compound & space group & functional & result & observed \\
\hline
tetragonal Cr$_2$SiO$_6$ & P4$_2$/mnm, tetragonal & DFT (r2SCAN) & density 4.75 g/cm³; ΔE vs. competing phases 87 meV per atom; crystal binding energy relative to isolated atoms 5.56 eV/atom; N(E$_F$) 0.16 per eV per atom & - \\
tetragonal intermetallic Li$_2$Nd & I4/mmm, tetragonal & r2SCAN+rVV10 & density 3.41 g/cm³; N(E$_F$) 0.773 per eV per atom & - \\
Rb3CrO4 & I-42m & DFT (PBE) & density 3.57 g/cm³; ΔE vs. competing phases -1 meV per atom; crystal binding energy relative to isolated atoms 4.16 eV/atom; N(E$_F$) 0.64 per eV per atom & - \\
trigonal Yb$_2$O$_2$S & P-3m1, trigonal & DFT (r2SCAN) & density 8.75 g/cm³; ΔE vs. competing phases -67 meV per atom; crystal binding energy relative to isolated atoms 5.61 eV/atom & density 8.69 g/cm³ (X-ray) \\
RhP3H6 & R-3c & DFT (r2SCAN) & density 3.38 g/cm³; ΔE vs. competing phases 141 meV per atom; crystal binding energy relative to isolated atoms 3.09 eV/atom & - \\
Pb2O(O2) & Pcc2 & DFT (r2SCAN) & density 7.72 g/cm³; ΔE vs. competing phases 255 meV per atom; crystal binding energy relative to isolated atoms 3.68 eV/atom & Pb2O(O2) (P21/c): density 10.05 g/cm³ (298 K) \\
orthorhombic Na$_2$LiAuO$_2$ (sodium lithium gold oxide) & Fmmm, orthorhombic & DFT (r2SCAN) & density 4.90 g/cm³; ΔE vs. competing phases 37 meV per atom; crystal binding energy relative to isolated atoms 3.43 eV/atom & - \\
tetragonal Pb$_2$Fe$_2$O$_5$ (lead iron oxide) & I-4m2, tetragonal & r2SCAN+U & density 6.68 g/cm³; ΔE vs. competing phases 74 meV per atom & Pb2Fe2O5 (tetragonal): density 8180 kg/m³, or 8.18 g/cm³ \\